Computed values

PBE+U run on rhombohedral Gd3CaSi8 (R32) finished: a = 8.935 Å, unit-cell edge length c = 10.91 Å
r2SCAN run on orthorhombic ZrSi2O6 (C222), at p = 6 GPa finished: a = 5.091 Å, b lattice parameter = 9.600 Å, unit-cell edge length c = 5.913 Å, ρ = 2.797 g cm⁻³, mean nearest-neighbor separation = 1.633 Å, minimum distance from O to its nearest neighbors = 1.591 Å
PBE run on Cs2AgBiCl6 (P4/mmm), at 6 GPa finished: a = 5.206 Å, unit-cell edge length c = 10.41 Å, ρ = 4.681 g cm⁻³, mean nearest-neighbor separation = 2.767 Å, average of the 6 shortest interatomic distances from the Bi site = 2.605 Å
PBEsol run on monoclinic cobalt aluminide (CoAl) (Cm) finished: a = 8.847 Å, b lattice parameter = 2.702 Å, unit-cell edge length c = 6.185 Å, ρ = 6.086 g cm⁻³, mean nearest-neighbor separation = 2.422 Å, β angle of the conventional unit cell = 108.0 deg [observed: CoAl (Pm-3m): density 6.1 g/cm³]
PBE run on cubic Mn2ZnSe4 (Fd-3m) finished: a = 10.69 Å, ρ = 5.345 g cm⁻³, mean nearest-neighbor separation = 2.509 Å [observed: a = 10.9 Å (spinel)]
PBEsol run on trigonal tellurium, uniaxial strain ∥ [11-20]: -2.25% finished: a = 4.307 Å, unit-cell edge length c = 6.002 Å, ρ = 6.689 g cm⁻³, mean nearest-neighbor separation = 2.913 Å, minimum distance from Te to its nearest neighbors = 2.911 Å, largest Te–ligand distance in the first coordination shell = 2.918 Å [observed: unstrained Te (hexagonal, P3121): a = 4.45, c = 5.92 Å; unstrained Te (hexagonal-rhombohedral, metallic, P3121): density 6.24 g/cm³]
PBEsol run on tetragonal ordered Cd0.5Zn0.5S (P-4m2), biaxial ε∥ = +0.75%, (001) plane finished: a = 3.963 Å, unit-cell edge length c = 5.600 Å, ρ = 4.568 g cm⁻³, mean nearest-neighbor separation = 2.387 Å, minimum distance from Cd to its nearest neighbors = 2.513 Å, largest Cd–ligand distance in the first coordination shell = 2.513 Å
PBE+U run on orthorhombic Mn2Ni3O7 (Cmc21) finished: a = 17.27 Å, b lattice parameter = 5.549 Å, unit-cell edge length c = 5.490 Å
PBE run on orthorhombic Fe2Mn (Cmmm), biaxial ε∥ = +1%, (001) plane finished: a = 4.038 Å, b lattice parameter = 8.461 Å, unit-cell edge length c = 3.988 Å, ρ = 8.123 g cm⁻³, mean nearest-neighbor separation = 2.431 Å, minimum distance from Mn to its nearest neighbors = 2.420 Å
PBEsol run on orthorhombic ordered Ge0.25Si0.75 (Imm2), biaxial ε∥ = +1.5%, (010) plane finished: a = 3.932 Å, b lattice parameter = 12.72 Å, unit-cell edge length c = 6.801 Å, ρ = 3.063 g cm⁻³, mean nearest-neighbor separation = 2.383 Å, minimum distance from Ge to its nearest neighbors = 2.412 Å
r2SCAN run on cubic Cd3Sb2 (Pn-3m) finished: a = 6.763 Å, ρ = 6.235 g cm⁻³, mean nearest-neighbor separation = 2.929 Å [observed: Cd3Sb2 (monoclinic): density 7.07 g/cm³]
PBE run on rhombohedral ordered Sn0.1Si0.4Ge0.5 (R3m) finished: a = 4.042 Å, unit-cell edge length c = 49.64 Å, ρ = 4.215 g cm⁻³, mean nearest-neighbor separation = 2.441 Å, minimum distance from Sn to its nearest neighbors = 2.572 Å, largest Sn–ligand distance in the first coordination shell = 2.676 Å
PBE+U run on triclinic BaP2Cr2O8 (P1) finished: a = 5.227 Å, b lattice parameter = 5.267 Å, unit-cell edge length c = 8.355 Å
PBEsol run on Pb2ZrSnO6 (P4/mmm) finished: a = 4.122 Å, unit-cell edge length c = 8.159 Å, ρ = 8.629 g cm⁻³, mean nearest-neighbor separation = 2.210 Å
PBE+D3(BJ) run on Li2CuClBr2 (P3m1) finished: a = 3.745 Å, unit-cell edge length c = 8.995 Å, ρ = 4.144 g cm⁻³, mean nearest-neighbor separation = 2.592 Å
PBE run on tetragonal Ni3Pd (P4/mmm) finished: a = 2.618 Å, unit-cell edge length c = 14.13 Å, ρ = 9.684 g cm⁻³, mean nearest-neighbor separation = 2.526 Å, minimum distance from Ni to its nearest neighbors = 2.468 Å, largest Ni–ligand distance in the first coordination shell = 2.652 Å